First-principles data

| Compound | Space group | Case | Method | Remark | Result |
|---|---|---|---|---|---|
| V2CrFe | Fm-3m | constrained to the V2MoFe lattice | DFT (PBEsol) | doubtful | average Fermi velocity 2.499 10⁵ m/s |
| CaIn2Sb | P4/mmm | at 3 GPa | mBEEF | doubtful | average Fermi velocity 7.734 10⁵ m/s |
| HfN | P6_3/mmc | ε = -2.25% along [0001], all other strain components zero | HISS | doubtful | average Fermi velocity 8.856 10⁵ m/s |
| LuZrSi2 | Amm2 | - | HSE06 hybrid DFT | - | average Fermi velocity 5.211 10⁵ m/s; Hill-averaged shear modulus GH 84.39 GPa; Young's modulus (Voigt–Reuss–Hill average) 206.3 GPa; νH 0.222; polycrystalline P-wave velocity 5.737 km/s; shear sound speed (polycrystalline) 3.428 km/s |
| TiMo | Fd-3m | - | PBEsol+SOC | doubtful | average Fermi velocity 3.771 10⁵ m/s |
| NbAu2 | P6/mmm | (11-20) plane strained biaxially by -4.5%, remaining dimensions unchanged | DFT (PBEsol) | doubtful | average Fermi velocity 6.232 10⁵ m/s |
| In2Bi | Fm-3m | - | vdW-DF-cx | doubtful | average Fermi velocity 5.434 10⁵ m/s |
| BaSrIrMg | R3m | - | DFT (PBEsol) | doubtful | average Fermi velocity 3.277 10⁵ m/s |